Computed values

MgPd3In3 (space group R-3m), gallium on the indium site (GaIn), 1 of 12 replaced | r²SCAN+SOC (remark: doubtful: it includes the strain energy of another functional's geometry) | substitution energy E_sub 0.12 eV
B11 TiAu (space group P4/nmm), platinum on the gold site (PtAu), 1 of 16 replaced | GGA-PBEsol | substitution energy E_sub -0.65 eV
MnCo2Ge (space group Fm-3m), Ag substituting for Mn, 1 in 8 | GGA-PBEsol | substitution energy E_sub 1.94 eV
Cu2MoSe4 (space group I-42m), W substituting for Mo, 1 in 5 | r²SCAN (remark: doubtful: it includes the strain energy of another functional's geometry) | substitution energy E_sub 0.17 eV
Mg5Sc3 (space group Cmmm), tantalum on the scandium site (TaSc) (14-fold site), 1 of 12 replaced | GGA-PBEsol | substitution energy E_sub 1.67 eV
GeBi4Te7 (space group P-3m1), strontium on the bismuth site (SrBi) (site 2 of 2), 1 of 16 replaced | vdW-DF3-opt2 (remark: doubtful: it includes the strain energy of another functional's geometry) | substitution energy E_sub -2.25 eV
Ca4Cu (space group Cc), lithium on the copper site (LiCu), 1 of 6 replaced | PET-OMat-S (machine-learned potential) | substitution energy E_sub 0.32 eV
ScRh2CoB (space group P4/mmm), manganese on the rhodium site (MnRh), 1 of 12 replaced | r²SCAN | substitution energy E_sub 1.11 eV
Sc2AlN3 (space group Pmmn), indium on the scandium site (InSc) (site 2 of 2), 1 of 16 replaced | r²SCAN-L (remark: doubtful: it includes the strain energy of another functional's geometry) | substitution energy E_sub 4.78 eV
VCuGa2 (space group P4/mmm), palladium on the copper site (Pd_Cu), 1 of 8 replaced | SOGGA (remark: doubtful: it includes the strain energy of another functional's geometry) | substitution energy E_sub -0.60 eV
LiLa2FeO6 (space group R-3), sulfur on the iron site (SFe), 1 of 4 replaced | r²SCAN (remark: not the ground state) | substitution energy E_sub 0.77 eV
zincblende CdSe (space group F-43m), titanium on the cadmium site (TiCd), 1 of 16 replaced | HSE | substitution energy E_sub -0.49 eV
Zr8In2C3N3 (space group P-3m1), hafnium on the zirconium site (HfZr) (next to 6 C), 1 of 24 replaced | HSE | substitution energy E_sub -0.06 eV
InSnBi (space group F-43m), magnesium on the indium site (MgIn), 1 of 8 replaced | r²SCAN | substitution energy E_sub -0.02 eV
ScMn3Ni8 (space group P3m1), iron on the manganese site (FeMn) (next to 3 Mn, 12 Ni and 1 Sc), 1 of 9 replaced | GGA-PBEsol | substitution energy E_sub 0.29 eV
LaAg4Zn (space group F-43m), gold on the silver site (AuAg), 1 of 16 replaced | HSE | substitution energy E_sub -0.55 eV
Cd5ZnS2Te4 (space group P1), antimony on the tellurium site (SbTe) (site 3 of 4), 1 of 8 replaced | optB88-vdW (remark: doubtful: it includes the strain energy of another functional's geometry) | substitution energy E_sub 1.46 eV
MgO2 (space group Pa-3), beryllium on the magnesium site (BeMg), 1 of 16 replaced | HSE | substitution energy E_sub 1.67 eV
Pd7SnGe2 (space group Fmmm), platinum on the palladium site (PtPd) (11-fold site), 1 of 21 replaced | PET-OMAD-S (machine-learned potential) | substitution energy E_sub 0.11 eV
ZrPtSe4 (space group C2/m), iodine on the selenium site (ISe) (next to 3 Pt), 1 of 24 replaced | optB88-vdW (remark: doubtful: it includes the strain energy of another functional's geometry) | substitution energy E_sub 0.48 eV
Ba2CuO3 (space group Immm), Hf substituting for Ba, 1 in 10 | GGA-PBEsol (remark: doubtful: two programs disagree under PBEsol) | substitution energy E_sub -2.07 eV
Ta2Si (space group I4/mcm), lutetium on the tantalum site (LuTa), 1 of 16 replaced | SOGGA11 | substitution energy E_sub 0.64 eV
PtAg3 (space group P-6m2), gallium on the platinum site (GaPt), 1 of 9 replaced | GGA-PBEsol | substitution energy E_sub -0.55 eV
chalcopyrite CuBSe2, zirconium on the copper site (ZrCu), 1 of 8 replaced | r²SCAN | substitution energy E_sub 2.15 eV
AgCuCdSiS4 (space group I-4), gold on the cadmium site (AuCd), 1 of 4 replaced | r²SCAN+rVV10 | substitution energy E_sub 1.97 eV
skippenite (Bi2Se2Te), silicon on the selenium site (SiSe), 1 of 14 replaced | r²SCAN+D3(BJ) | substitution energy E_sub 2.77 eV
delta-Al3Ni2 (space group P-3m1), mercury on the aluminum site (HgAl) (11-fold site), 1 of 18 replaced | PET-MAD-S 1.6 (machine-learned potential) | substitution energy E_sub 1.70 eV
FeGe2 (space group I4/mcm), lead on the germanium site (PbGe), 1 of 16 replaced | GGA-PBEsol | substitution energy E_sub 1.50 eV
KH3O2 (space group P2_1/c), barium on the potassium site (BaK), 1 of 8 replaced | r²SCAN+rVV10 (remark: doubtful: it includes the strain energy of another functional's geometry) | substitution energy E_sub 0.90 eV
D03-ordered Fe3Al, rhenium on the iron site (ReFe) (next to 8 Fe), 1 of 24 replaced | MACE-MPA-0 (machine-learned potential) | substitution energy E_sub 0.28 eV
YScN2 (space group C2), sulfur on the nitrogen site (SN) (site 1 of 3), 1 of 24 replaced | rev-vdW-DF2 (remark: doubtful: it includes the strain energy of another functional's geometry) | substitution energy E_sub 0.09 eV
A15 Ti3Ir, rhodium on the iridium site (RhIr), 1 of 8 replaced | DFT-LDA (remark: doubtful: it includes the strain energy of another functional's geometry) | substitution energy E_sub 0.67 eV